{"compound": "fluorinated m-HfO2(-111) with 18.3 F/nm²", "system": "reaction Hf* + 4 F* + Sn(acac)2(g) → Hf vacancy + HfF3(acac)(g) + SnF(acac)(g) at a top Hf atom (originally bonded to 6 F; already out on the surface, 6.3 Å from its lattice site), on a reconstructed surface, cell area 1.31 nm²", "method": "HSE06-D3(BJ)//r²SCAN+rVV10", "remark": "r2SCAN+rVV10 missed its lab check on which materials etch; the surface has many rebuilt forms, and lower ones may exist; the surface is metastable, as it has a lower form", "overall reaction energy, normalised to the number of atoms removed [eV]": 1.94}
{"compound": "bulk NiO", "space_group": "Fm-3m", "system": "etch reaction NiO(s) + 2 HCl(g) + 2 PMe3(g) → NiCl2(PMe3)2(g) + H2O(g)", "method": "RPBE//r²SCAN+rVV10", "remark": "only r2SCAN+rVV10 has a lab check's verdict; another spin state is close in energy", "overall reaction energy, normalised to the number of atoms removed [eV]": -2.80}
{"compound": "bare Cu2O(111)", "system": "reaction Cu* + CF3COOH(g) → Cu vacancy holding 1 H + Cu(CF3COO)(g) at a top Cu atom (originally bonded to 1 O), 1.24 nm² cell", "method": "RPBE//r²SCAN+rVV10", "remark": "r2SCAN+rVV10 missed its lab check on which materials etch; its electronic state is in doubt", "overall reaction energy, normalised to the number of atoms removed [eV]": 1.45}
{"compound": "(111) face of β-PbF2", "system": "reaction Pb* + 2 F* + C2H6(g) → Pb vacancy + PbF(C2H5)(g) + HF(g) at a top Pb atom (originally bonded to 7 F), cell area 1.35 nm²", "method": "RPBE//r²SCAN+rVV10", "remark": "r2SCAN+rVV10 missed its lab check on which materials etch; may include a rearrangement of the surface; the vacancy's form may be peculiar to r2SCAN+rVV10", "overall reaction energy, normalised to the number of atoms removed [eV]": 4.60}
{"compound": "InF3(01-12)", "system": "reaction In* + 3 F* + 2 CH3SH(g) → In vacancy + InF(SCH3)2(g) + 2 HF(g) at a top In atom (originally bonded to 6 F), 1.17 nm² cell", "method": "ωB97M-V//r²SCAN+rVV10", "remark": "r2SCAN+rVV10 missed its lab check on which materials etch", "overall reaction energy, normalised to the number of atoms removed [eV]": 4.05}
{"compound": "CuCl(110)", "system": "reaction Cu* + Cl* + HBr(g) → Cu vacancy + CuBr(g) + HCl(g) at a top Cu atom (originally bonded to 3 Cl), 1.60 nm² cell", "method": "rev-vdW-DF2//r²SCAN+rVV10", "remark": "r2SCAN+rVV10 missed its lab check on which materials etch; the whole slab distorted, so it may not be the real surface", "overall reaction energy, normalised to the number of atoms removed [eV]": 2.35}
{"compound": "HfF4(100)", "system": "reaction Hf* + 4 F* + 3 Htfac(g) → Hf vacancy + HfF(tfac)3(g) + 3 HF(g) (tfac = trifluoroacetylacetonate) at a top Hf atom (originally bonded to 6 F), 1.52 nm² cell", "method": "r²SCAN+rVV10", "remark": "this method missed its lab check on which materials etch", "overall reaction energy, normalised to the number of atoms removed [eV]": 3.17}
{"compound": "β-ZrF4(100) slab with one ZrF4 unit added", "system": "reaction Zr* + 4 F* + 3 CF3COOH(g) → ZrF(CF3COO)3(g) + 3 HF(g) at the added Zr atom (originally bonded to 6 F), cell area 1.54 nm²", "method": "HSE06-D3(BJ)//r²SCAN+rVV10", "remark": "r2SCAN+rVV10 missed its lab check on which materials etch", "overall reaction energy, normalised to the number of atoms removed [eV]": 2.28}
{"compound": "amorphous GaF3 (a-GaF3)", "system": "reaction Ga* + 3 F* + Zn(C2H5)2(g) → Ga vacancy + GaF2(C2H5)(g) + ZnF(C2H5)(g) at a top Ga atom (originally bonded to 5 F), cell area 1.39 nm²", "method": "ωB97M-V//r²SCAN+rVV10", "remark": "r2SCAN+rVV10 missed its lab check on which materials etch; one site of one small amorphous model", "overall reaction energy, normalised to the number of atoms removed [eV]": 2.25}
{"compound": "bulk solid phase of MnCl2", "space_group": "R-3m", "system": "etch reaction MnCl2(s) + 2 HNMe2(g) → Mn(NMe2)2(g) + 2 HCl(g)", "method": "r²SCAN+rVV10", "overall reaction energy, normalised to the number of atoms removed [eV]": 5.02}
{"compound": "bulk BaF2", "space_group": "Fm-3m", "system": "etch reaction BaF2(s) + pyridine(g) → BaF2(py)(g) (py = pyridine)", "method": "rev-vdW-DF2//r²SCAN+rVV10", "remark": "only r2SCAN+rVV10 has a lab check's verdict", "overall reaction energy, normalised to the number of atoms removed [eV]": 2.98}
{"compound": "bulk solid phase of Ga2O3", "space_group": "C2/m", "system": "etch reaction 1/2 Ga2O3(s) + 3 HCl(g) + en(g) → GaCl3(en)(g) + 1.5 H2O(g) (en = ethylenediamine)", "method": "ωB97M-V//r²SCAN+rVV10", "remark": "only r2SCAN+rVV10 has a lab check's verdict", "overall reaction energy, normalised to the number of atoms removed [eV]": -1.59}
{"compound": "(101)-oriented ZnF2 surface", "system": "reaction Zn* + 2 F* + 2 Hhfac(g) → Zn vacancy + Zn(hfac)2(g) + 2 HF(g) at a top Zn atom (originally bonded to 5 F), cell area 1.32 nm²", "method": "HSE06-D3(BJ)//r²SCAN+rVV10", "remark": "r2SCAN+rVV10 missed its lab check on which materials etch; a structure isn't fully relaxed", "overall reaction energy, normalised to the number of atoms removed [eV]": 2.18}
{"compound": "fluorine-terminated rutile SnO2(110) at 9.3 F nm⁻²", "system": "reaction Sn* + 4 F* + 3 SiI4(g) → Sn vacancy + SnFI3(g) + 3 SiFI3(g) at a top Sn atom (originally bonded to 5 O and 1 F), cell area 1.29 nm²", "method": "rev-vdW-DF2//r²SCAN+rVV10", "remark": "r2SCAN+rVV10 missed its lab check on which materials etch; sensitive to the slab's thickness", "overall reaction energy, normalised to the number of atoms removed [eV]": 1.20}
{"compound": "clean (100) surface of CoO", "system": "reaction Co* + 2 CF3COOH(g) → Co vacancy holding 2 H + Co(CF3COO)2(g) at a top Co atom (originally bonded to 5 O), cell area 1.42 nm²", "method": "RPBE//r²SCAN+rVV10", "remark": "r2SCAN+rVV10 missed its lab check on which materials etch; a structure isn't fully relaxed; its electronic state is in doubt", "overall reaction energy, normalised to the number of atoms removed [eV]": 0.04}